Computed values

vdW-DF3-opt1 gives Ta5AlSi2 [I4/mcm] an electronic density of states near the Fermi level (within about 0.4 eV) of 0.289 states/eV per atom.
HLE17 predicts that tetragonal ordered AlP0.2Sb0.8 [#82] has a calculated largest gap near EF of 1.915 eV and a calculated highest occupied to lowest unoccupied eigenvalue gap of 1.915 eV.
HSE06 gives a (110)-oriented slab of Ti2WRh (≈9 Å thick, Ti → Cr substitution at the outermost Ti sites) (remark: doubtful) a WF of 4.32 eV.
PBEsol gives a Ge substitutional on Si (Ge_Si) (site 2 of 4) in orthorhombic HfTi4Mo3Si8 [#25] (sublattice concentration 1/16) a ΔE_sub of 0.23 eV.
SevenNet-0 (machine-learned potential) predicts that a S substitutional on P (S_P) in monoclinic Mg2Si2PAs3 [#5] (sublattice concentration 1/4) has a ΔE_sub of -0.92 eV.
PET-OMat-S+D3(BJ) (machine-learned potential) gives a neutral native Sr interstitial (Sr_i) in rhombohedral Sr4N2BrI [#166] (relative to the pure elements, supercell of 32 atoms) an E_f of 4.45 eV.
HSE03 gives the (11-20) surface of GaAl2BP4 [P3m1] (3.7 Å film) a calculated bandgap energy of 1.86 eV.
LDA gives monoclinic TaI3Br [#12] (remark: doubtful: it includes the strain energy of another functional's geometry) a formation enthalpy of -0.91 eV atom⁻¹.
HSEsol+SOC predicts that tetragonal TaCu2Zn3 [#123] has an electronic density of states near the Fermi level (within about 0.2 eV) of 0.279 states/eV per atom.
PBEsol gives the (100) surface of La2SnSe5 [Pbam] (12.1 Å film) an electronic density of states near the Fermi level (within about 0.2 eV) of 0.133 states/eV per atom.
In experiments on CuAlS2 (I-42d), the band gap is 3.5 eV (chalcopyrite, 298 K). CAM-B3LYP gives chalcopyrite CuAlS2 a calculated largest gap near EF of 6.115 eV and a calculated highest occupied to lowest unoccupied eigenvalue gap of 6.115 eV.
PBEsol gives the (110) surface of TiCrIrZn [F-43m] (4.3 Å film) an electronic density of states near the Fermi level (within about 0.2 eV) of 0.788 states/eV per atom, a spin polarization around the Fermi energy of -12.55 % and a max. atomic spin moment ms of 2.960 μ_B.
r2SCAN gives monoclinic BaAgAsTe3 [#11] (remark: doubtful: the gap is so narrow that the bands may be inverted) a hole effective mass (harmonic mean over directions) of 0.552 mₑ.
r2SCAN gives tetragonal MgSc3Au2 [#123] a cell length a of 3.440 Å, a unit-cell parameter c of 10.45 Å, a volumetric mass density of 7.432 g/cc, a mean NN distance of 2.932 Å and a smallest interatomic separation of 2.870 Å.
r2SCAN gives the (001) surface of SrIrSi [P213] (9.7 Å film) an electronic density of states near the Fermi level (within about 0.2 eV) of 0.392 states/eV per atom.
PBEsol gives a (001)-oriented monoclinic Pd2InSb surface [#14] (12.3 Å thick layer) a specific surface energy of 1.31 J/m2.
r2SCAN gives a Zr substitutional on Zn (Zr_Zn) in ilmenite-type ZnGeO3 (sublattice concentration 1/8) a cell length a of 5.044 Å, a unit-cell parameter c of 14.08 Å, a mean dopant–neighbour distance over the 3 closest atoms of 2.105 Å and a per-atom volume change ΔV/V0 of 4.338 %.
r2SCAN predicts that a Sn substitutional on Ge (Sn_Ge) (next to 6 Cu and 3 Rh) in hexagonal CuRhGe [#189] (sublattice concentration 1/9) has a cell length a of 6.642 Å, a mean dopant–neighbour distance over the 9 closest atoms of 2.659 Å and a per-atom volume change ΔV/V0 of 1.711 %.
vdW-DF3-opt1 gives cubic CsBaIrH6 [#216] a me* of 1.16 mₑ.
HSE06 predicts that monoclinic Ag3Rh3Co6Al4 [#8] has a calculated bandgap energy of 0.00 eV.
PBEsol gives a (110)-oriented tetragonal RuNi8 surface [#139] (10.5 Å thick layer) a net spin moment of 0.54 Bohr magnetons per atom.
r2SCAN gives a neutral Pd vacancy (Vac_Pd) in tetragonal VPd2Au2 [#139] (relative to the pure elements, supercell of 25 atoms) an E_f of 1.90 eV.
PBEsol+DMFT predicts that S substituting for Se (6-fold site) in Nb6SnSe8 [P-3] (1 in 16) has a long-time d-shell moment in the paramagnet (maximum over sites) of 0.056 μ_B and a largest equal-time local magnetic moment of any d shell of 1.669 μ_B.
PBEsol predicts that a Hf substitutional on Ba (Hf_Ba) (site 1 of 2) in trigonal Ba3CaRu2O9 [#164] (sublattice concentration 1/6) (remark: doubtful: the average over energy may be far from the value at the Fermi level itself, and can even change the other way) has an electronic density of states near the Fermi level (within about 0.4 eV) of 0.636 states/eV per atom.